Task: estimate the GGA-PBEsol result for MgZn3CdTe5 (P1).
Answer: bulk modulus K 45 GPa

Q: What does HSE give for BaSrTa2O6 (P4/mmm, #123)?
A: The bulk modulus K is 200 GPa.

Task: estimate the SevenNet-l3i5 (machine-learned potential) result for Na2SrSiO4 (I-42m, #121).
Answer: bulk modulus K 68 GPa

Task: estimate the GGA-PBEsol result for Ti3Co (Immm, #71).
Answer: bulk modulus K 144 GPa

Q: What does PET-OMat-S (machine-learned potential) give for Be2CuAlTe4 (I-42m)?
A: The bulk modulus K is 54 GPa.

Task: estimate the WC result for NaLi2N (I-4m2, #119).
Answer: bulk modulus K 35 GPa

Task: estimate the HSE result for ZrZnAg (P4/nmm, #129).
Answer: bulk modulus K 96 GPa

Q: What does GGA-PBEsol give for SrZnInAl2 (Imm2, #44)?
A: The bulk modulus K is 56 GPa.